Simulation summary

compound & symmetry & method & result \\
\hline
Y₃S₅ & P2₁ & r2SCAN+rVV10 & calculated direct gap Eg^dir 1.07 eV \\
Mn₃WO₆ & R3̄ & r2SCAN+U & calculated direct gap Eg^dir 2.16 eV \\
SrMoSiO6 & P1 & r²SCAN & calculated direct gap Eg^dir 3.61 eV \\
Zn₂SnO₃(CO₃) & C2/m & r2SCAN+rVV10 & calculated direct gap Eg^dir 2.64 eV \\
Sr₃NiO₄ & C2/m & r2SCAN+U & calculated direct gap Eg^dir 1.85 eV \\
Cu2Cd2O5 & Pna21 & r²SCAN & calculated direct gap Eg^dir 1.03 eV \\
NaInSnO₄ & P4₁22 & HSE06 & calculated direct gap Eg^dir 3.57 eV; calculated band gap with SOC 3.57 eV; ρ_calc 5.58 g cm⁻³; ΔE vs. competing phases 5 meV atom⁻¹ \\
Li₃Fe₂(P₂O₇)₂ & P1 & HSE06 & calculated direct gap Eg^dir 3.19 eV; ρ_calc 2.96 g cm⁻³; ΔE vs. competing phases 6 meV atom⁻¹ \\